Formula & System & Theory & Remark & Result \\
\hline
low-density a-InGaZnO₄ (ρ = 5.24 g/cm³) & O vacancy holding one H (charge 0; as H on metal; the missing O was bonded to 2 In and 1 Ga; nearest metals Ga at 1.9 Å, In at 2.3 Å, In at 2.4 Å, In at 2.9 Å and Ga at 3.2 Å) & HSE06 on r2SCAN geometries & not checked against measurements; a learned potential made the glass; this form is never the stable one in HSE06 & standard deviation of the whole ESR pattern from In, Ga and H hyperfine splittings 727.8 mT; standard deviation of the whole ESR pattern from In, Ga and H hyperfine splittings (without the nucleus that adds most) 19.0 mT; participation ratio of the spin (as a share of a cell of about 170 atoms) 0.027 \\
amorphous In-Ga oxide (In:Ga = 1:5) & O vacancy with one H 3.0 Å away (charge 0; as H on metal; the missing O was bonded to 3 Ga; the metals nearest to the vacant site are Ga at 1.6 Å, Ga at 1.8 Å, Ga at 2.2 Å, Ga at 3.5 Å and Ga at 3.5 Å) & HSE06 on r2SCAN geometries & not checked against measurements; a learned potential made the glass; this form is never the stable one in HSE06 & standard deviation of the whole ESR pattern from In, Ga and H hyperfine splittings 84.7 mT; standard deviation of the whole ESR pattern from In, Ga and H hyperfine splittings (without the nucleus that adds most) 16.4 mT; participation ratio of the spin (as a share of a cell of about 180 atoms) 0.032 \\
a-InGaZnO (In:Ga:Zn = 2:1:1) & O vacancy (charge +1; the missing O was bonded to 2 In, 1 Ga and 1 Zn; nearest metals Ga at 2.2 Å, Zn at 2.2 Å, In at 2.4 Å, In at 2.7 Å and In at 3.2 Å) & HSE06 on r2SCAN geometries & not checked against measurements; a learned potential made the glass; this form is never the stable one in HSE06 & standard deviation of the whole ESR pattern from In, Ga and H hyperfine splittings 418.0 mT; standard deviation of the whole ESR pattern from In, Ga and H hyperfine splittings (without the nucleus that adds most) 34.4 mT; participation ratio of the spin (as a share of a cell of about 170 atoms) 0.033 \\
a-InGaZnO (In:Ga:Zn = 5:1:6) & O vacancy holding one H (charge 0; with one electron trapped on metals) & LAK on r2SCAN geometries & not checked against measurements; a learned potential made the glass; such forms are almost never the stable ones; most sites may ionize in a larger cell; some sites aren't minima in HSE06; some sites have a separate and much higher structure than the next lower charge's & standard deviation of the whole ESR pattern from In, Ga and H hyperfine splittings (mean over 14 sites) 289.9 mT; standard deviation of the whole ESR pattern from In, Ga and H hyperfine splittings (lowest of 14 sites) 17.2 mT; standard deviation of the whole ESR pattern from In, Ga and H hyperfine splittings (highest of 14 sites) 794.4 mT; scatter (1σ) of the standard deviation of the whole ESR pattern from In, Ga and H hyperfine splittings (over 14 sites) 226.3 mT \\
amorphous Ga-Zn-O with Ga:Zn = 5:1 & O vacancy holding one H (charge 0; as H on metal; the missing O was bonded to 2 Ga and 1 Zn; nearest metals Ga at 1.8 Å, Zn at 2.0 Å, Ga at 2.2 Å, Ga at 2.6 Å and Ga at 2.8 Å) & r²SCAN & not checked against measurements; a learned potential made the glass; it may ionize in a larger cell; this form is never the stable one in HSE06 & standard deviation of the whole ESR pattern from In, Ga and H hyperfine splittings 73.6 mT; standard deviation of the whole ESR pattern from In, Ga and H hyperfine splittings (without the nucleus that adds most) 19.2 mT; participation ratio of the spin (as a share of a cell of about 170 atoms) 0.043 \\
a-InGaZnO (In:Ga:Zn = 1:3:6) & O vacancy with one H 4.0 Å away (charge 0; as H on metal; the missing O was bonded to 1 Ga and 3 Zn; the metals nearest to the vacant site are Zn at 1.6 Å, Zn at 1.7 Å, Zn at 1.8 Å, Zn at 3.5 Å and Zn at 3.5 Å) & LAK on r2SCAN geometries & not checked against measurements; a learned potential made the glass; this form is never the stable one in HSE06 & standard deviation of the whole ESR pattern from In, Ga and H hyperfine splittings 4.5 mT; standard deviation of the whole ESR pattern from In, Ga and H hyperfine splittings (without the nucleus that adds most) 2.4 mT; participation ratio of the spin (as a share of a cell of about 150 atoms) 0.046 \\
a-InGaZnO (In:Ga:Zn = 3:1:1) & O vacancy holding one H (charge 0; as H on metal; the missing O was bonded to 1 In and 3 Zn; nearest metals Zn at 2.0 Å, Zn at 2.0 Å, In at 2.2 Å, Zn at 2.8 Å and In at 3.0 Å) & HSE06 on r2SCAN geometries & not checked against measurements; a learned potential made the glass; it may ionize in a larger cell; this form is never the stable one in HSE06 & standard deviation of the whole ESR pattern from In, Ga and H hyperfine splittings 338.5 mT; standard deviation of the whole ESR pattern from In, Ga and H hyperfine splittings (without the nucleus that adds most) 235.6 mT; participation ratio of the spin (as a share of a cell of about 170 atoms) 0.052 \\
a-InGaZnO (In:Ga:Zn = 4:1:1) & O vacancy with one H 4.2 Å away (charge 0; as H on metal; the missing O was bonded to 1 In and 2 Ga; the metals nearest to the vacant site are In at 1.9 Å, Zn at 2.0 Å, In at 2.4 Å, In at 2.5 Å and Ga at 3.4 Å) & r²SCAN & not checked against measurements; a learned potential made the glass; the structure isn't a minimum in HSE06; this form is never the stable one in HSE06 & standard deviation of the whole ESR pattern from In, Ga and H hyperfine splittings 355.0 mT; standard deviation of the whole ESR pattern from In, Ga and H hyperfine splittings (without the nucleus that adds most) 6.1 mT; participation ratio of the spin (as a share of a cell of about 170 atoms) 0.044 \\